Calculated properties

According to harmonic transition-state theory on RPBE//rev-vdW-DF2, bond scission in Ir(CH2CHCH2)(CO)3* to give Ir(CH2CHCH2)(CO)2* and CO* on Ir(211) with a pre-existing NH adlayer of density 7.7 nm⁻² (surface cell area 1.82 nm²) (remark: an adsorbed state may be short-lived; it may split as it lands; may be too fast, as any rise to the separated fragments isn't counted) has a decadic logarithm of the forward rate coefficient in s⁻¹ at 200 °C of 12.5, a decadic logarithm of the forward rate coefficient in s⁻¹ at 300 °C of 12.6 and a decadic logarithm of the forward rate coefficient in s⁻¹ at 400 °C of 12.6.
According to harmonic transition-state theory on rev-vdW-DF2, the loss of one O atom from adsorbed HCOOH to the Mo(321) surface, leaving CHOH* and O*, at a bromine precoverage of 6.3 atoms per nm² (surface cell area 1.11 nm²) (remark: this method missed its lab check on clean surfaces' barriers) has a decadic logarithm of the forward rate coefficient in s⁻¹ at 200 °C of 9.7, a decadic logarithm of the forward rate coefficient in s⁻¹ at 300 °C of 10.3, a decadic logarithm of the forward rate coefficient in s⁻¹ at 400 °C of 10.7 and a base-10 logarithm of the per-site reverse rate constant in s⁻¹ at 300 °C and unit coverages of -0.7.
At the harmonic transition-state theory on optB88-vdW//rev-vdW-DF2 level, the dissociation of adsorbed N2O into adsorbed NO and N on the Rh(111) surface precovered with 1.9 MeCp ligands per nm² (surface cell area 1.57 nm²) (remark: the same calculation in rev-vdW-DF2 missed its lab check on clean surfaces' barriers) shows a decadic logarithm of the forward rate coefficient in s⁻¹ at 200 °C of 8.4, a decadic logarithm of the forward rate coefficient in s⁻¹ at 300 °C of 9.1, a decadic logarithm of the forward rate coefficient in s⁻¹ at 400 °C of 9.6, a base-10 logarithm of the per-site reverse rate constant in s⁻¹ at 300 °C and unit coverages of -5.0 and a base-10 logarithm of the reaction probability per incident gas molecule at 300 °C, if not blocked by the layer of -0.1.
According to harmonic transition-state theory on rev-vdW-DF2, the elementary step Ru(acac)2(CO)2(ads) → Ru(CH3C(O)CHC(CH2)O)(acac)(CO)2(ads) + H(ads) on NH-precovered Ru(0001) (3.8 NH/nm²) (1.59 nm² cell, acac: acetylacetonate) (remark: this method missed its lab check on clean surfaces' barriers; may be too fast, as any rise to the separated fragments isn't counted) has a decadic logarithm of the forward rate coefficient in s⁻¹ at 200 °C of 13.0, a decadic logarithm of the forward rate coefficient in s⁻¹ at 300 °C of 13.1 and a decadic logarithm of the forward rate coefficient in s⁻¹ at 400 °C of 13.1.
At the harmonic transition-state theory on RPBE//rev-vdW-DF2 level, the CCHCHCHCCHCHC + O → CCHCHCCCHCHC + OH reaction with all species adsorbed on Pt(111) shows a log₁₀(k1/s⁻¹), forward step, per site with θ = 1 for each adsorbed reactant, T = 200 °C of 5.7, a log₁₀(k1/s⁻¹), forward step, per site with θ = 1 for each adsorbed reactant, T = 300 °C of 7.0, a log₁₀(k1/s⁻¹), forward step, per site with θ = 1 for each adsorbed reactant, T = 400 °C of 7.9 and a base-10 logarithm of the per-site reverse rate constant in s⁻¹ at 300 °C and unit coverages of 3.3.
According to harmonic transition-state theory on r2SCAN+rVV10//rev-vdW-DF2, H atom transfer from adsorbed AlH(CH3)2 to the Al-terminated Ni2Al3(10-11) surface, leaving Al(CH3)2* (remark: the same calculation in rev-vdW-DF2 missed its lab check on barriers) has a decadic logarithm of the forward rate coefficient in s⁻¹ at 200 °C of 6.9, a decadic logarithm of the forward rate coefficient in s⁻¹ at 300 °C of 7.8, a decadic logarithm of the forward rate coefficient in s⁻¹ at 400 °C of 8.4, a base-10 logarithm of the per-site reverse rate constant in s⁻¹ at 300 °C and unit coverages of 7.3 and a log10 of the probability of reaction per surface impingement from the gas at 300 °C of 0.0.
According to harmonic transition-state theory on r2SCAN+rVV10//rev-vdW-DF2, *Al(CH2CHCH2)(CH3) → *Al(CH2CHCH2) + *CH3 on the Al-terminated (100) facet of NiAl (remark: the same calculation in rev-vdW-DF2 missed its lab check on barriers) has a decadic logarithm of the forward rate coefficient in s⁻¹ at 200 °C of 9.8, a decadic logarithm of the forward rate coefficient in s⁻¹ at 300 °C of 10.2, a decadic logarithm of the forward rate coefficient in s⁻¹ at 400 °C of 10.5 and a base-10 logarithm of the per-site reverse rate constant in s⁻¹ at 300 °C and unit coverages of 5.0.
According to harmonic transition-state theory on r2SCAN+rVV10//rev-vdW-DF2, the reaction AlH2(Cp)* → AlH(Cp)* + H* on Al-terminated D023-ZrAl3(110) (remark: the same calculation in rev-vdW-DF2 missed its lab check on barriers) has a decadic logarithm of the forward rate coefficient in s⁻¹ at 200 °C of 9.5, a decadic logarithm of the forward rate coefficient in s⁻¹ at 300 °C of 10.2, a decadic logarithm of the forward rate coefficient in s⁻¹ at 400 °C of 10.8, a base-10 logarithm of the per-site reverse rate constant in s⁻¹ at 300 °C and unit coverages of 11.6 and a log10 of the probability of reaction per surface impingement from the gas at 300 °C of 0.0.
According to harmonic transition-state theory on r2SCAN+rVV10//rev-vdW-DF2, adsorbed SiCl2N(CH3)2 splitting into adsorbed N(CH3)2 and SiCl2 on tetragonal MoSi2(110) with Mo/Si termination (remark: the same calculation in rev-vdW-DF2 missed its lab check on barriers) has a decadic logarithm of the forward rate coefficient in s⁻¹ at 200 °C of 1.6, a decadic logarithm of the forward rate coefficient in s⁻¹ at 300 °C of 3.6, a decadic logarithm of the forward rate coefficient in s⁻¹ at 400 °C of 5.1 and a base-10 logarithm of the per-site reverse rate constant in s⁻¹ at 300 °C and unit coverages of 5.3.
According to harmonic transition-state theory on optB88-vdW//rev-vdW-DF2, SiH2F(ads) → SiH2(ads) + F(ads) on clean Si-terminated ZrSi2(021), axes c < a < b (remark: the same calculation in rev-vdW-DF2 missed its lab check on barriers) has a decadic logarithm of the forward rate coefficient in s⁻¹ at 200 °C of 4.5, a decadic logarithm of the forward rate coefficient in s⁻¹ at 300 °C of 5.9, a decadic logarithm of the forward rate coefficient in s⁻¹ at 400 °C of 6.8 and a base-10 logarithm of the per-site reverse rate constant in s⁻¹ at 300 °C and unit coverages of 5.4.
At the harmonic transition-state theory on optB88-vdW//rev-vdW-DF2 level, the dissociation of adsorbed SiI3N(C(CH3)(NCH(CH3)2))(CH(CH3)2) into adsorbed iPr-amd and adsorbed SiI3 on Co/Si-terminated CoSi2(110) (iPr-amd: N,N'-diisopropylacetamidinate) (remark: the same calculation in rev-vdW-DF2 missed its lab check on barriers; a lower, chelated state may have been missed) shows a decadic logarithm of the forward rate coefficient in s⁻¹ at 200 °C of -0.6, a decadic logarithm of the forward rate coefficient in s⁻¹ at 300 °C of 1.7 and a decadic logarithm of the forward rate coefficient in s⁻¹ at 400 °C of 3.3.
According to harmonic transition-state theory on optB88-vdW//rev-vdW-DF2, Al(CH3)3(ads) → Al(CH3)2(ads) + CH3(ads) on mixed-terminated (Al/Ru) RuAl(110) (remark: the same calculation in rev-vdW-DF2 missed its lab check on barriers; further bonds break past the saddle) has a decadic logarithm of the forward rate coefficient in s⁻¹ at 200 °C of 11.2, a decadic logarithm of the forward rate coefficient in s⁻¹ at 300 °C of 11.4, a decadic logarithm of the forward rate coefficient in s⁻¹ at 400 °C of 11.5, a base-10 logarithm of the per-site reverse rate constant in s⁻¹ at 300 °C and unit coverages of 8.4 and a log10 of the probability of reaction per surface impingement from the gas at 300 °C of 0.0.